Computed values

According to ωB97M-V/SMD//B3LYP-D4, the edge-site Si(OH)F-Si bond of a Si10 cluster model of H-terminated Si(100), oxidized in water by a H<sub>2</sub>O<sub>2</sub> + NH<sub>3</sub> mixture (3 further explicit waters, etchant at 1 mol/L, its parts already together, multistep oxidation) (remark: this method missed its lab check) has an electronic energy of the entrance-channel complex relative to the separated-reactant asymptote of -63.6 kJ mol⁻¹, an E<sub>el</sub>(TS1) − E<sub>el</sub>(separated reactants) for Si–O bond formation with H transfer of -24.9 kJ mol⁻¹, an electronic energy of INT (adduct) relative to infinitely separated reactants of -78.4 kJ mol⁻¹, a relative electronic energy of TS2 (Si-O forming, Si-Si breaking, O-O breaking, H transfer) vs. separated reactants of -49.8 kJ mol⁻¹ and an electronic energy change from the isolated reactants to the product complex of -583.0 kJ mol⁻¹.
At the ωB97M-V/SMD//B3LYP-D4 level, the aqueous cleavage of the Si-Si bond of Si(OH)3-SiH2CH3 (a cluster model of carbon-doped silicon) by F⁻ (3 further explicit waters, etchant at 1 mol/L, associative path) (remark: this method missed its lab check) shows an electronic energy of the entrance-channel complex relative to the separated-reactant asymptote of -57.9 kJ mol⁻¹, a ΔE<sub>elec</sub> of TS1 (Si-F formation) vs. separated reactants of -35.6 kJ mol⁻¹, an electronic energy of intermediate 1 (adduct) referenced to the infinitely separated reactants of -47.9 kJ mol⁻¹, an electronic energy of TS2 (Si–Si bond cleavage) relative to separated reactants of 1.5 kJ mol⁻¹, a relative electronic energy of the second intermediate (bond cleaved, new group at the center, separated reactants set to zero) of -18.3 kJ mol⁻¹ and an E<sub>elec</sub>(TS3, H transfer) − ΣE_elec(isolated reactants) of -13.0 kJ mol⁻¹.